{"compound": "Cu2CdSiSeS3", "space_group": "No. 8", "method": "r2SCAN", "root mean square displacement (RMSD) of Cu along the crystallographic a axis at 298 K [angstrom]": 0.125, "r.m.s. amplitude of vibration of copper parallel to the b axis at 298 K [angstrom]": 0.130, "r.m.s. amplitude of thermal vibration of Cu along the c-axis at T = 298 K [angstrom]": 0.127, "root mean square displacement (RMSD) of Cd along the crystallographic a axis at 298 K [angstrom]": 0.115, "r.m.s. amplitude of vibration of cadmium parallel to the b axis at 298 K [angstrom]": 0.117, "r.m.s. amplitude of thermal vibration of Cd along the c-axis at T = 298 K [angstrom]": 0.129}
{"compound": "α-quartz-type beryllium fluoride", "method": "r2SCAN", "r.m.s. amplitude of thermal vibration of Be along the c-axis at T = 298 K [angstrom]": 0.100, "rms vibrational amplitude of beryllium in a direction perpendicular to c at 298 K [angstrom]": 0.105, "r.m.s. amplitude of thermal vibration of F along the c-axis at T = 298 K [angstrom]": 0.128, "rms vibrational amplitude of fluorine in a direction perpendicular to c at 298 K [angstrom]": 0.133}
{"compound": "InPSeS3", "space_group": "No. 1", "method": "r²SCAN+rVV10", "root mean square displacement (RMSD) of Se along the crystallographic a axis at 298 K [angstrom]": 0.105, "r.m.s. amplitude of vibration of selenium parallel to the b axis at 298 K [angstrom]": 0.130, "r.m.s. amplitude of thermal vibration of Se along the c-axis at T = 298 K [angstrom]": 0.149, "root mean square displacement (RMSD) of S along the crystallographic a axis at 298 K [angstrom]": 0.121, "r.m.s. amplitude of vibration of sulfur parallel to the b axis at 298 K [angstrom]": 0.118, "r.m.s. amplitude of thermal vibration of S along the c-axis at T = 298 K [angstrom]": 0.120}
{"compound": "Cu2MgSiSe3S", "space_group": "No. 8", "method": "r2SCAN", "root mean square displacement (RMSD) of S along the crystallographic a axis at 298 K [angstrom]": 0.095, "r.m.s. amplitude of vibration of sulfur parallel to the b axis at 298 K [angstrom]": 0.102, "r.m.s. amplitude of thermal vibration of S along the c-axis at T = 298 K [angstrom]": 0.089}
{"compound": "CuInSeS", "space_group": "No. 160", "method": "r2SCAN", "r.m.s. amplitude of thermal vibration of S along the c-axis at T = 298 K [angstrom]": 0.109, "rms vibrational amplitude of sulfur in a direction perpendicular to c at 298 K [angstrom]": 0.105}
{"compound": "CoMnV4O12", "space_group": "No. 1", "method": "r²SCAN+U", "root mean square displacement (RMSD) of V along the crystallographic a axis at 298 K [angstrom]": 0.081, "r.m.s. amplitude of vibration of vanadium parallel to the b axis at 298 K [angstrom]": 0.095, "r.m.s. amplitude of thermal vibration of V along the c-axis at T = 298 K [angstrom]": 0.095, "root mean square displacement (RMSD) of O along the crystallographic a axis at 298 K [angstrom]": 0.117, "r.m.s. amplitude of vibration of oxygen parallel to the b axis at 298 K [angstrom]": 0.123, "r.m.s. amplitude of thermal vibration of O along the c-axis at T = 298 K [angstrom]": 0.123}
{"compound": "Ag4CdGe2S7", "space_group": "No. 9", "method": "r2SCAN", "root mean square displacement (RMSD) of Ag along the crystallographic a axis at 298 K [angstrom]": 0.193, "r.m.s. amplitude of vibration of silver parallel to the b axis at 298 K [angstrom]": 0.216, "r.m.s. amplitude of thermal vibration of Ag along the c-axis at T = 298 K [angstrom]": 0.191, "root mean square displacement (RMSD) of Cd along the crystallographic a axis at 298 K [angstrom]": 0.146, "r.m.s. amplitude of vibration of cadmium parallel to the b axis at 298 K [angstrom]": 0.151, "r.m.s. amplitude of thermal vibration of Cd along the c-axis at T = 298 K [angstrom]": 0.148}
{"compound": "CdZn2Te3", "space_group": "Cc", "method": "r²SCAN+rVV10", "root mean square displacement (RMSD) of Cd along the crystallographic a axis at 298 K [angstrom]": 0.138, "r.m.s. amplitude of vibration of cadmium parallel to the b axis at 298 K [angstrom]": 0.138, "r.m.s. amplitude of thermal vibration of Cd along the c-axis at T = 298 K [angstrom]": 0.142, "root mean square displacement (RMSD) of Zn along the crystallographic a axis at 298 K [angstrom]": 0.129, "r.m.s. amplitude of vibration of zinc parallel to the b axis at 298 K [angstrom]": 0.128, "r.m.s. amplitude of thermal vibration of Zn along the c-axis at T = 298 K [angstrom]": 0.128}
{"compound": "YBiTe3", "space_group": "R3m", "method": "r²SCAN+rVV10", "r.m.s. amplitude of thermal vibration of Y along the c-axis at T = 298 K [angstrom]": 0.108, "rms vibrational amplitude of yttrium in a direction perpendicular to c at 298 K [angstrom]": 0.094, "r.m.s. amplitude of thermal vibration of Bi along the c-axis at T = 298 K [angstrom]": 0.128, "rms vibrational amplitude of bismuth in a direction perpendicular to c at 298 K [angstrom]": 0.109, "r.m.s. amplitude of thermal vibration of Te along the c-axis at T = 298 K [angstrom]": 0.108, "rms vibrational amplitude of tellurium in a direction perpendicular to c at 298 K [angstrom]": 0.102}
{"compound": "ZnTi2O2(PO4)2", "space_group": "Fdd2", "method": "r2SCAN", "root mean square displacement (RMSD) of Zn along the crystallographic a axis at 298 K [angstrom]": 0.110, "r.m.s. amplitude of vibration of zinc parallel to the b axis at 298 K [angstrom]": 0.106, "r.m.s. amplitude of thermal vibration of Zn along the c-axis at T = 298 K [angstrom]": 0.107, "root mean square displacement (RMSD) of Ti along the crystallographic a axis at 298 K [angstrom]": 0.070, "r.m.s. amplitude of vibration of titanium parallel to the b axis at 298 K [angstrom]": 0.080, "r.m.s. amplitude of thermal vibration of Ti along the c-axis at T = 298 K [angstrom]": 0.070}
{"compound": "Ni(O2)F", "space_group": "C2221", "method": "r²SCAN+U", "root mean square displacement (RMSD) of Ni along the crystallographic a axis at 298 K [angstrom]": 0.103, "r.m.s. amplitude of vibration of nickel parallel to the b axis at 298 K [angstrom]": 0.073, "r.m.s. amplitude of thermal vibration of Ni along the c-axis at T = 298 K [angstrom]": 0.081, "root mean square displacement (RMSD) of O along the crystallographic a axis at 298 K [angstrom]": 0.098, "r.m.s. amplitude of vibration of oxygen parallel to the b axis at 298 K [angstrom]": 0.079, "r.m.s. amplitude of thermal vibration of O along the c-axis at T = 298 K [angstrom]": 0.090}
{"compound": "AgCuZnSnTe4", "space_group": "No. 82", "method": "r²SCAN+rVV10", "r.m.s. amplitude of thermal vibration of Sn along the c-axis at T = 298 K [angstrom]": 0.113, "rms vibrational amplitude of tin in a direction perpendicular to c at 298 K [angstrom]": 0.113, "r.m.s. amplitude of thermal vibration of Te along the c-axis at T = 298 K [angstrom]": 0.115, "rms vibrational amplitude of tellurium in a direction perpendicular to c at 298 K [angstrom]": 0.120}
{"compound": "Cu2HgSnTe2S2", "space_group": "No. 5", "method": "r²SCAN+rVV10", "root mean square displacement (RMSD) of S along the crystallographic a axis at 298 K [angstrom]": 0.107, "r.m.s. amplitude of vibration of sulfur parallel to the b axis at 298 K [angstrom]": 0.112, "r.m.s. amplitude of thermal vibration of S along the c-axis at T = 298 K [angstrom]": 0.112}
{"compound": "holmium chromate (HoCrO4)", "space_group": "No. 98", "method": "r²SCAN+U", "r.m.s. amplitude of thermal vibration of Ho along the c-axis at T = 298 K [angstrom]": 0.061, "rms vibrational amplitude of holmium in a direction perpendicular to c at 298 K [angstrom]": 0.070, "r.m.s. amplitude of thermal vibration of Cr along the c-axis at T = 298 K [angstrom]": 0.056, "rms vibrational amplitude of chromium in a direction perpendicular to c at 298 K [angstrom]": 0.069, "r.m.s. amplitude of thermal vibration of O along the c-axis at T = 298 K [angstrom]": 0.082, "rms vibrational amplitude of oxygen in a direction perpendicular to c at 298 K [angstrom]": 0.099}
{"compound": "K2HgSnSe4", "space_group": "No. 121", "method": "r²SCAN+rVV10", "r.m.s. amplitude of thermal vibration of Se along the c-axis at T = 298 K [angstrom]": 0.124, "rms vibrational amplitude of selenium in a direction perpendicular to c at 298 K [angstrom]": 0.122}
{"compound": "Cu2HgSiSe2S2", "space_group": "No. 42", "method": "r2SCAN", "root mean square displacement (RMSD) of Si along the crystallographic a axis at 298 K [angstrom]": 0.091, "r.m.s. amplitude of vibration of silicon parallel to the b axis at 298 K [angstrom]": 0.088, "r.m.s. amplitude of thermal vibration of Si along the c-axis at T = 298 K [angstrom]": 0.088, "root mean square displacement (RMSD) of Se along the crystallographic a axis at 298 K [angstrom]": 0.108, "r.m.s. amplitude of vibration of selenium parallel to the b axis at 298 K [angstrom]": 0.096, "r.m.s. amplitude of thermal vibration of Se along the c-axis at T = 298 K [angstrom]": 0.098}
{"compound": "potassium dihydrogen phosphate (KH2PO4)", "space_group": "No. 43", "method": "r2SCAN", "root mean square displacement (RMSD) of P along the crystallographic a axis at 298 K [angstrom]": 0.107, "r.m.s. amplitude of vibration of phosphorus parallel to the b axis at 298 K [angstrom]": 0.110, "r.m.s. amplitude of thermal vibration of P along the c-axis at T = 298 K [angstrom]": 0.110, "root mean square displacement (RMSD) of O along the crystallographic a axis at 298 K [angstrom]": 0.126, "r.m.s. amplitude of vibration of oxygen parallel to the b axis at 298 K [angstrom]": 0.128, "r.m.s. amplitude of thermal vibration of O along the c-axis at T = 298 K [angstrom]": 0.138}
{"compound": "NiCo2SiO4", "space_group": "No. 8", "method": "r²SCAN+U", "root mean square displacement (RMSD) of Ni along the crystallographic a axis at 298 K [angstrom]": 0.098, "r.m.s. amplitude of vibration of nickel parallel to the b axis at 298 K [angstrom]": 0.074, "r.m.s. amplitude of thermal vibration of Ni along the c-axis at T = 298 K [angstrom]": 0.093, "root mean square displacement (RMSD) of Co along the crystallographic a axis at 298 K [angstrom]": 0.091, "r.m.s. amplitude of vibration of cobalt parallel to the b axis at 298 K [angstrom]": 0.086, "r.m.s. amplitude of thermal vibration of Co along the c-axis at T = 298 K [angstrom]": 0.086}
{"compound": "zinc nitride fluoride (Zn2NF)", "space_group": "No. 33", "method": "r2SCAN", "root mean square displacement (RMSD) of F along the crystallographic a axis at 298 K [angstrom]": 0.145, "r.m.s. amplitude of vibration of fluorine parallel to the b axis at 298 K [angstrom]": 0.174, "r.m.s. amplitude of thermal vibration of F along the c-axis at T = 298 K [angstrom]": 0.149}
{"compound": "AgScCr2O8", "space_group": "No. 119", "method": "r2SCAN", "r.m.s. amplitude of thermal vibration of Ag along the c-axis at T = 298 K [angstrom]": 0.095, "rms vibrational amplitude of silver in a direction perpendicular to c at 298 K [angstrom]": 0.101, "r.m.s. amplitude of thermal vibration of Sc along the c-axis at T = 298 K [angstrom]": 0.082, "rms vibrational amplitude of scandium in a direction perpendicular to c at 298 K [angstrom]": 0.089, "r.m.s. amplitude of thermal vibration of Cr along the c-axis at T = 298 K [angstrom]": 0.075, "rms vibrational amplitude of chromium in a direction perpendicular to c at 298 K [angstrom]": 0.087}
{"compound": "CoFeTa4O12", "space_group": "No. 65", "method": "r²SCAN+U", "root mean square displacement (RMSD) of Ta along the crystallographic a axis at 298 K [angstrom]": 0.076, "r.m.s. amplitude of vibration of tantalum parallel to the b axis at 298 K [angstrom]": 0.074, "r.m.s. amplitude of thermal vibration of Ta along the c-axis at T = 298 K [angstrom]": 0.065, "root mean square displacement (RMSD) of O along the crystallographic a axis at 298 K [angstrom]": 0.079, "r.m.s. amplitude of vibration of oxygen parallel to the b axis at 298 K [angstrom]": 0.078, "r.m.s. amplitude of thermal vibration of O along the c-axis at T = 298 K [angstrom]": 0.071}
{"compound": "Cu2CdSnTe3S", "space_group": "No. 8", "method": "r²SCAN+rVV10", "root mean square displacement (RMSD) of Cu along the crystallographic a axis at 298 K [angstrom]": 0.138, "r.m.s. amplitude of vibration of copper parallel to the b axis at 298 K [angstrom]": 0.138, "r.m.s. amplitude of thermal vibration of Cu along the c-axis at T = 298 K [angstrom]": 0.141, "root mean square displacement (RMSD) of Cd along the crystallographic a axis at 298 K [angstrom]": 0.134, "r.m.s. amplitude of vibration of cadmium parallel to the b axis at 298 K [angstrom]": 0.136, "r.m.s. amplitude of thermal vibration of Cd along the c-axis at T = 298 K [angstrom]": 0.135}
{"compound": "CuIn2AsS2", "space_group": "No. 119", "method": "r2SCAN", "r.m.s. amplitude of thermal vibration of S along the c-axis at T = 298 K [angstrom]": 0.110, "rms vibrational amplitude of sulfur in a direction perpendicular to c at 298 K [angstrom]": 0.103}
{"compound": "MgCd2O3", "space_group": "No. 9", "method": "r2SCAN", "root mean square displacement (RMSD) of Mg along the crystallographic a axis at 298 K [angstrom]": 0.092, "r.m.s. amplitude of vibration of magnesium parallel to the b axis at 298 K [angstrom]": 0.089, "r.m.s. amplitude of thermal vibration of Mg along the c-axis at T = 298 K [angstrom]": 0.090, "root mean square displacement (RMSD) of Cd along the crystallographic a axis at 298 K [angstrom]": 0.105, "r.m.s. amplitude of vibration of cadmium parallel to the b axis at 298 K [angstrom]": 0.103, "r.m.s. amplitude of thermal vibration of Cd along the c-axis at T = 298 K [angstrom]": 0.109}